We ran HSE on TaLa$_3$O$_7$ (Pnma, no. 62) (temperature: 300) and found that its phonon thermal conductivity along c at 300 K from Boltzmann transport calculations with the HSE06 hybrid functional is 2.04 W/m·K.
We ran HSE on La2(SeO3)2(SeO4) (C2/c) (temperature: 300) and found that its phonon thermal conductivity along c at 300 K from Boltzmann transport calculations with the HSE06 hybrid functional is 0.78 W/m·K.